r²SCAN gives Fe₂AsSe₃ in Pm, No. 6 an average Bader volume of Fe of 10.5 Å^3, an average Bader volume of As of 18.5 Å^3 and an average Bader volume of Se of 19.8 Å^3.
r²SCAN predicts that La2Au4ZnAl3 in P-4m2 has a N(E_F) with SOC of 0.57 per eV per atom.
r²SCAN gives Ni₇Sc₄Ge₆ in Im3̄m, No. 229 a stiffness coefficient c11 of 219 GPa, a stiffness coefficient c12 of 98.2 GPa and a stiffness coefficient c44 of 76.1 GPa.
r2SCAN+U gives PdNi₃Cs₂F₁₂ in R3̄m, No. 166 an average partial charge on cesium by Bader partitioning of 0.95 e, an average partial charge on nickel by Bader partitioning of 1.53 e, an average partial charge on palladium by Bader partitioning of 1.86 e and an average partial charge on fluorine by Bader partitioning of -0.69 e.